DFT results

Q: What does r2SCAN+rVV10 give for an N atom (in a molecule with no bond to the surface; bonded to 2 C and Hf; one of 4 alike) of intact adsorbed Hf(NEtMe)4 on α-cristobalite SiO2(101) surface with 4.9 single silanol groups per nm² (0.61 nm⁻² coverage) (remark: at best metastable, as a reacted form is lower)?
A: The length of the N–C bond is 1.45 angstrom, the length of the N–Hf bond is 2.03 angstrom and the z − z(top heavy atom of the adsorbate-free surface) is 5.1 angstrom.